Calculations on K_Ba in walstromite (BaCa₂Si₃O₉) with r²SCAN with HSE06 band edges (remark: further charges may be stable) yield an emission FWHM at room temperature for electron capture in charge state 0 of 0.82 eV.